First-principles data

Formula & Case & Method & Remark & Result \\
\hline
amorphous SiO₂ with 4.1 OH/nm² & band of the Si-Cl stretch of Cl bonded to Si (mixed with the skeletal bend at Si bonded to two C, Cl and O; one mode per cell) at the reacting site after the step O-H* + SiMe3Cl → O-SiMe2Cl* + CH4, cell covering 1.5 square nanometres & GGA-PBEsol & one small patch, and a learned potential made the glass; the product may have lower forms & average length of the bonds undergoing the stretching vibration 2.107 Å \\
Si(100)-(2×1), with one H on each dimer atom & band of the antisymmetric C-H stretch of CH3 bonded to C (2 modes per cell) at the reacting site after the step Si-H* + Si(nPr)(OMe)3 → Si-Si(nPr)(OMe)2* + MeOH, 1.2 nm² cell & rev-vdW-DF2 & the product may have lower forms & average length of the bonds undergoing the stretching vibration 1.103 Å \\
Ge(100)-(2×1)-H phase with all dimers doubly occupied as H–Ge–Ge–H & band of the Ge-H stretch of GeH bonded to three Ge (one mode per cell) at the reacting site before the step Ge-H* + SiMe3(NMe2) → Ge-NMe2* + SiHMe3, cell covering 1.3 square nanometres & GGA-PBEsol & - & average length of the bonds undergoing the stretching vibration 1.549 Å \\
hydroxylated monoclinic ZrO₂(1̄11) slab carrying 4.5 bridging OH groups per square nanometer & band of the O-H stretch of OH bonded to two Zr (the higher in wavenumber of 2 such; one mode per cell) at the reacting site after the step O-H* + HfCl4 → O-HfCl3* + HCl, cell covering 1.3 square nanometres & r2SCAN+rVV10 & the product may have lower forms & average length of the bonds undergoing the stretching vibration 0.964 Å; bond-projected interatomic force constant in Cartesian coordinates 48.4 eV/Å² \\
4H-SiC(0001), with one H on each top Si atom & band of the antisymmetric Si-C stretch of CH3 bonded to Si (mixed with the rock of CH3 bonded to Si; 2 modes per cell) at the reacting site after the step Si-H* + SiMe3(NMe2) → Si-SiMe3* + HNMe2, 1.0 nm² cell & r2SCAN+rVV10 & the product may have lower forms & average length of the bonds undergoing the stretching vibration 1.882 Å; bond-projected interatomic force constant in Cartesian coordinates 13.3 eV/Å²; contribution of the assigned motion to the band 58 % \\
β-Si₃N₄(0001) with 6.0 NH₂/nm² and 6.0 NH/nm² & band of the N-H stretch of hydrogen-bonded NH2 bonded to two Si (the lower in wavenumber of 2 such; one mode per cell) at the reacting site after the step N-H* + MoCl5 → N-MoCl4* + HCl, cell covering 1.5 square nanometres & GGA-PBEsol & the product may have lower forms & average length of the bonds undergoing the stretching vibration 1.082 Å \\
hydroxylated m-HfO₂(1̄11) with 2.3 terminal and 2.3 bridging OH groups per nm² & band of the antisymmetric Hf-O stretch of O bonded to two Hf (mixed with the antisymmetric Hf-O stretch of O bonded to three Hf; one mode per cell) at the reacting site after the step (O)2HfCl2* + H2O → (O)2HfCl(OH)* + HCl (earlier: HfCl4 binds at O-H and loses Cl as HCl, then the grafted group loses Cl as HCl to another O-H), cell covering 1.3 square nanometres & r2SCAN+rVV10 & the product may have lower forms & average length of the bonds undergoing the stretching vibration 1.899 Å; bond-projected interatomic force constant in Cartesian coordinates 24.9 eV/Å²; contribution of the assigned motion to the band 64 % \\
AlN(101̄0) passivated with one OH group on every outermost Al and one H atom on every outermost N & band of the O-H stretch of weakly hydrogen-bonded OH bonded to Al (6 modes per cell), cell covering 0.9 square nanometres & r2SCAN+rVV10 & - & average length of the bonds undergoing the stretching vibration 0.965 Å; bond-projected interatomic force constant in Cartesian coordinates 48.4 eV/Å²; length of the H···O hydrogen bond 2.35 Å \\
bare ruthenium (0001) substrate & band of the symmetric Ru-O stretch of O bonded to C and three Ru (mixed with the skeletal bend at Ru bonded to O and 9 Ru; motion of the slab's own bonds; one mode per cell) at the reacting site before the step OMe* + H* → MeOH (earlier: MeOH dissociates at a bond to H), cell covering 1.0 square nanometres & GGA-PBEsol & - & average length of the bonds undergoing the stretching vibration 2.130 Å \\